crystal	symmetry	system	functional	remark	result
V6Mo3MnCr2	Cmmm	-1.2% uniaxial strain along [010]	DFT-r2SCAN	-	D(E) averaged from about 0.4 eV below to about 0.4 eV above E_F 0.754 states/eV per atom; strain energy 0.747 meV per atom; uniaxial stress σ (positive in tension) -1.698 GPa
Ta3In	No. 65	-	DFT-PBEsol	-	D(E) averaged from about 0.2 eV below to about 0.2 eV above E_F 0.890 states/eV per atom; average electron speed at the Fermi level 4.049 10⁵ m/s; polarization-averaged intraband plasma energy 5.378 eV; ρ_0λ averaged over transport directions 8.924 10⁻¹⁶ Ω m²
RbNaBr2	No. 129	-	DD-RSH-CAM	-	theoretical VBM–CBM gap 7.0 eV
In2BP3	No. 119	(001) in-plane biaxial strain of -1.2%	PET-OMAD-S (machine-learned potential)	-	κ_l,avg (300 K) 13.97 W m⁻¹ K⁻¹; lattice thermal conductivity perpendicular to the c axis at room temperature 16.70 W m⁻¹ K⁻¹; orientation-averaged phonon thermal conductivity at room temperature for isotopically pure material 14.08 W m⁻¹ K⁻¹
AgCu2PS4	No. 31	(001) in-plane biaxial strain of +0.8%	DFT-r2SCAN	-	softest optical mode frequency at q = 0 (negative if unstable) 37.44 cm⁻¹; mean clamped-ion dielectric constant 7.794; mean long-wavelength refractive index 2.792
BaRh3B2	No. 191	(0001) in-plane biaxial strain of +2%	DFT-r2SCAN	-	volume 15 Å³/atom
LiBaSrCuO4	Pmmm	-	SevenNet-l3i5 (machine-learned potential)	-	G_Hill 43.49 GPa; polycrystalline Young's modulus (Hill) 109.8 GPa; largest normal-mode wavenumber at the simulation cell's Brillouin-zone center 544.2 cm⁻¹; E_mix (ref. LiSr2CuO4 and LiBa2CuO4, both P4/mmm) 15.76 meV per atom; ν (Hill average) 0.263; longitudinal acoustic velocity (polycrystalline average) 5.164 km s⁻¹
Pb3Te4	No. 166	-	r2SCAN+rVV10	without LO-TO splitting	highest optical phonon frequency at Γ 118 cm⁻¹